Compound  Space group  Case  Theory  Remark  Result  experimental value
rhombohedral MoSe₂  -  atomically thin sheet, 4 layers  rVV10  -  average distance from each atom to its closest neighbor 2.569 Å; vertical distance between the top and bottom atoms 23.07 Å; mean interlayer distance 6.567 Å  -
W₂MoSi₆  #69  -  PET-MAD-S 1.6 (machine-learned potential)  -  bulk modulus 199 GPa  -
ordered InTe₀.₅Se₀.₅  #160  atomically thin sheet, 2 layers  PBE+D3(BJ)  -  cleaving energy 0.3 J/m^2  -
ZnSO₄  #82  -  PBE  -  heat of formation -1.4 eV atom⁻¹  ZnSO4 (Pnma): formation enthalpy -978.55 kJ/mol (298 K)
ordered AlP₀.₂₅As₀.₇₅  #8  -  PET-OMat-S+D3(BJ) (machine-learned potential)  -  heat of formation -0.4 eV atom⁻¹  -
TaMoS₂Se₂  #187  -  SCAN  doubtful  density of states within about 0.4 eV of the Fermi energy 0.378 states/eV per atom  -
FeTeSe  #31  -  MS2  -  calculated largest Eg near the Fermi energy 0.838 eV; calculated gap between the highest occupied and lowest unoccupied levels 0.838 eV  -
Cu  Fm-3m  (001) surface, 19.6 Å film  PBEsol  -  calculated band gap Eg 0.0 eV  bulk Cu (Fm-3m): band gap 0 eV (a metal, no gap)
beta-CsCl (001)  -  10.3 Å film  HSE06  -  EA 0.9 eV  -
Se  #221  substitutional S atom (S(Se)), 1 in 64  RPBE  doubtful: it includes the strain energy of another functional's geometry  substitution energy 0.9 eV  -
TaMo₃  #166  -  r2SCAN  -  density of states within about 0.4 eV of the Fermi energy 0.479 states/eV per atom  -
SnMgO2  Aem2  sheet, 2 layers  LDA  doubtful: the cell isn't fully relaxed  CBM effective mass 0.56 m0  -
cinnabar-type HgSe  P3121  (10-10) surface, 9.8 Å film  HSE06@PBE  -  EA 4.4 eV  -
alpha-quartz SiO2  P3221  (0001) surface, 5.5 Å film  rSCAN  doubtful: it includes the strain energy of another functional's geometry  surface energy 2.5 J/m^2  SiO2 (quartz, P3121): mean surface energy 0.78 J/m² (powder)
In₂AlP₂Sb (010)  #44  10.6 Å film  PBE0@PBE  -  EA 3.7 eV  -
PtNiSi₂ (100)  #31  7.0 Å film  LDA  doubtful: it includes the strain energy of another functional's geometry  surface energy 2.1 J/m^2  -
Ge3Si3N8  P-6  neutral Ge vacancy, 28-atom cell  PBEsol  -  M_tot per cell 3.938 μB  -
CaMgF4  I41md  -  PBE  -  maximum zone-centre vibrational frequency of the computational cell 477.1 cm⁻¹; ΔH_mix relative to MgF₂ (P42/mnm) and CaF₂ (P42/mnm) 32.11 meV atom⁻¹  -
MgCd₂Ag₃  #164  -  PBE  -  heat of formation -0.1 eV atom⁻¹  -
rocksalt TaC (001)  #225  8.9 Å film  r2SCAN  -  density of states within about 0.2 eV of the Fermi energy 0.273 states/eV per atom  -
ordered PtTe₁.₇₅S₀.₂₅  #156  -  rVV10  -  heat of formation -0.3 eV atom⁻¹  -
rock-salt ZnO  Fm-3m  (001) surface, 6.4 Å film  WC  doubtful: it includes the strain energy of another functional's geometry  surface energy 0.8 J/m^2  -
CeSi (010)  #62  3.8 Å film  PBEsol  -  magnetic moment 0.5 μB per atom  -
AuCu3Sn4  P-3m1  (10-10) surface, 3.7 Å film  PBEsol  doubtful: it includes the strain energy of another functional's geometry  surface energy 0.8 J/m^2  -
PbZnO2  P4mm  sheet, 4 layers  r2SCAN+rVV10  -  average distance from each atom to its closest neighbor 2.081 Å; vertical distance between the top and bottom atoms 14.68 Å; mean interlayer distance 4.351 Å  -
La₂Sb  #139  neutral La-site vacancy (V(La)) (8-fold site), 30-atom cell  PBEsol  -  mean outward relaxation of the nearest neighbours around the defect -0.199 Å; maximum host-atom displacement 0.613 Å  -
Li₂Pt (112̄0)  #191  6.3 Å film  r2SCAN  -  vacuum work function 3.7 eV  -
IrCoAl₂ (110)  #225  8.3 Å film  r2SCAN  -  density of states within about 0.2 eV of the Fermi energy 0.551 states/eV per atom  -
t-ZrO₂ (100)  -  10.8 Å film  PBE  -  ionization potential 6.0 eV  -
NbSnS₂Se₂  #6  atomically thin sheet, 2 layers  PBE+D3(BJ)  -  cleaving energy 0.4 J/m^2  -
Cd3S2Se  P3m1  neutral Se vacancy (site 1 of 2), 36-atom cell  HSE06  -  calculated largest Eg near the Fermi energy 1.729 eV  -
InGaAsSb  #156  -  PBE  -  density of states within about 0.4 eV of the Fermi energy 0.123 states/eV per atom  -